AlN(10-10) surface with every topmost Al capped by one NH2 and every topmost N by one H, surface N atom (bonded to H and Al, and to Si of the adsorbate; accepting an H bond from N; level with the adsorbate-free surface's top heavy atom) beside the adsorbed product of the step N-H* + SiCl4 → N-SiCl3* + HCl, surface coverage 1.08 nm⁻²; r2SCAN+rVV10 (remark: the product may have lower forms); N–H bond length: 1.02 Å; N–Al bond length: 1.82 Å; N(surface)-Si(adsorbate) bond distance: 1.71 Å; d(H···A) of the H-bond accepted from N: 2.24 Å
amorphous Ga-Zn oxide (Ga:Zn = 1:1), O atom (bonded to 2 Ga and 1 Zn; 3.59 Å from the defect) at interstitial H (charge -1; as a hydroxyl; nearest metals Zn at 2.4 Å, Ga at 2.5 Å, Ga at 2.6 Å, Zn at 2.7 Å and Ga at 3.0 Å); DFT (r2SCAN) (remark: not checked against measurements; a learned potential made the glass; metals trap two of the electrons; includes a lasting rearrangement of the glass; without the cell's charged background, about 0.2 eV higher per unit of positive charge; with the core hole its sign may differ); initial-state O 1s core-level binding energy shift relative to the O average in the defect-free film: -0.15 eV; initial-state oxygen 1s core-electron binding energy minus that of the same atom without the defect: 0.15 eV